Computed values

The neutral polonium vacancy (V_{Po}) in LiNaPo (P4/nmm) (24-atom supercell, elemental reference states) was studied in DFT (r2SCAN), where its E_f equals 3.8 eV.
Within hybrid DFT (HSE06), the neutral tellurium vacancy (V_{Te}) (next to 4 Ga and 2 In) in GaIn2SeTe2 (I4mm) (30-atom supercell, elemental reference states) (remark: doubtful: it includes the strain energy of another functional's geometry) is found to have an E_f of 0.6 eV.
Within PET-OMat-S+D3(BJ) (machine-learned potential), the neutral phosphorus vacancy (V_{P}) (site 2 of 2) in Al3AsPSb (P3m1) (48-atom supercell, elemental reference states) is found to have an E_f of 3.9 eV.
Neutral oxygen at an interstitial site (O_{i}) in HPoRb3 (R-3m) (35-atom supercell, elemental reference states) was studied in vdW-DF2 (remark: doubtful: it includes the strain energy of another functional's geometry), where its E_f equals -0.8 eV.
A neutral sulfur antisite on the rhodium site (S_{Rh}) in PdRh2S4 (I41/amd) (28-atom supercell, elemental reference states) was studied in r2SCAN+rVV10, where its E_f equals 2.2 eV.
Within DFT (r2SCAN), a neutral selenium antisite on the silver site (Se_{Ag}) in AgGa2LiSe4 (I-4) (32-atom supercell, elemental reference states) is found to have an E_f of 2.0 eV.
Within hybrid DFT (HSE06), a neutral N interstitial in Mo4Pt3Ag (Cmm2) (32-atom cell, from the pure elements) (remark: doubtful: it includes the strain energy of another functional's geometry) is found to have an E_f of 0.0 eV.
Within DFT (PBEsol), a neutral Cd vacancy in a sheet of CdZn2Se3 (36-atom cell, from the pure elements) (remark: doubtful) is found to have an E_f of 2.2 eV.